First-principles data

Formula  Symmetry  Case  Method  Calculated E_g (direct) [eV]  observed
lanthanum gold sulfide (LaAuS2)  C2/m  -  mTASK  2.774  -
(010) monoclinic scandium oxide fluoride surface  P21/c  film thickness 5.1 Å  HSE03  3.306  -
CdZn2Te3  Cmc21  -  DFT (PBEsol)  1.037  -
lead tin selenide (Pb3SnSe4)  P4/mmm  (110)-oriented surface, film thickness 9.1 Å  GW (G0W0@r2SCAN)  0.922  -
ditin trioxide  R-3  -  SOGGA  2.560  -
NaRaIrH6  F-43m  (110) surface, 11.2 Å film  HSE06 hybrid DFT  4.229  -
RbAgH2Br4  I222  (010) surface, 4.0 Å film  GW (G0W0@PBEsol)  6.622  -
ordered In0.5Ga0.5Te  P-3m1  ultrathin sheet, 2L  HSE06+D3  1.655  -
francium potassium yttrium bromide (Fr2KYBr6)  Fm-3m  (110)-oriented surface, film thickness 12.4 Å  r2SCAN meta-GGA  4.470  -
titanium orthosilicate  P-421m  -  GW (G0W0@r2SCAN)  3.567  -
germanium diarsenide  Pbam  ultrathin sheet, 2L  PBEsol+D3(BJ)  0.769  bulk GeAs2 (orthorhombic GeAs2 type, Pbam): band gap = 1.06 eV
In2GaP2As  I-4m2  (100) surface, 6.1 Å film  HSEsol  1.350  -